Within DFT-PBE, a neutral N-site vacancy (V_N) in δ-HfN (supercell of 32 atoms, under nitrogen-rich conditions) (remark: doubtful: it includes the strain energy of another functional's geometry) is found to have a formation enthalpy of 3.28 eV.

A neutral Li vacancy (site 3 of 3) in layered Li2MnO3 [C2/m] (36-atom cell, from the pure elements) was studied in DFT (r2SCAN) (remark: doubtful: it includes the strain energy of another functional's geometry), where its formation enthalpy equals 5.01 eV.

Within MACE-MPA-0 (machine-learned potential), a neutral Co vacancy in CaCo2As2 [I4/mmm] (25-atom cell, from the pure elements) is found to have a formation enthalpy of 0.22 eV.

A neutral P vacancy in Al4As3P [P-43m] (32-atom cell, from the pure elements) was studied in DFT-PBEsol (remark: doubtful), where its formation enthalpy equals 4.33 eV.

Neutral C in an interstitial position (C_i) in hexagonal RuReB4 [P-6m2] (24 atoms per supercell, pure elements as reference) was studied in DFT (r2SCAN), where its formation enthalpy equals 5.45 eV.

A neutral Te-site vacancy (V_Te) (next to 6 Ge) in trigonal ScGe2SbTe5 [P3m1] (36 atoms per supercell, pure elements as reference) was studied in rVV10, where its formation enthalpy equals 2.37 eV.

A neutral O vacancy in HfZrO4 [I41/a] (24-atom cell, from the pure elements) was studied in SevenNet-0 (machine-learned potential), where its formation enthalpy equals 6.35 eV.

A neutral Co-on-Ni antisite defect (Co_Ni) in tetragonal NiCoSi4 [P4/mmm] (24 atoms per supercell, pure elements as reference) was studied in PET-OMat-S (machine-learned potential), where its formation enthalpy equals -0.19 eV.

Within DFT (LDA), a neutral V-on-Ti antisite in TiVO4 [Cmmm] (24-atom cell, from the pure elements) is found to have a formation enthalpy of 1.91 eV.

A neutral S-site vacancy (V_S) in rhombohedral CdMgS2 [R-3m] (28 atoms per supercell, pure elements as reference) was studied in PET-OMat-S (machine-learned potential), where its formation enthalpy equals 2.42 eV.

A neutral Bi-on-As antisite (next to 3 Bi) in Bi3As5 [R3m] (32-atom cell, Bi-rich) was studied in MACE-MPA-0 (machine-learned potential), where its formation enthalpy equals 0.53 eV.

Within MACE-MPA-0 (machine-learned potential), the neutral Cl self-interstitial (Cl_i) in vacancy-ordered double perovskite MoCs2Cl6 (36 atoms per supercell, pure elements as reference) is found to have a formation enthalpy of 0.66 eV.

A neutral Si-site vacancy (V_Si) (site 1 of 4) in trigonal MoSi4C5 [P3m1] (40 atoms per supercell, pure elements as reference) was studied in DFT (r2SCAN), where its formation enthalpy equals 5.22 eV.

Within MACE-MPA-0 (machine-learned potential), a neutral Al-site vacancy (V_Al) (site 1 of 4) in trigonal AlGaAs2 [P3m1] (48 atoms per supercell, pure elements as reference) is found to have a formation enthalpy of 3.52 eV.

A neutral W-site vacancy (V_W) (site 1 of 3) in monoclinic MoW3S2Se6 [Pm] (24 atoms per supercell, pure elements as reference) was studied in PBE+D3(BJ), where its formation enthalpy equals 4.98 eV.

A neutral O-site vacancy (V_O) in tetragonal PbMgO2 [P4mm] (32 atoms per supercell, pure elements as reference) was studied in PBE+D3(BJ), where its formation enthalpy equals 4.42 eV.